Task: estimate the PET-OMAD-S+D3(BJ) (machine-learned potential) result for Cd2HgZn2S5 (R3m) (remark: without LO-TO splitting).
Answer: highest optical phonon frequency at Γ 345 cm^-1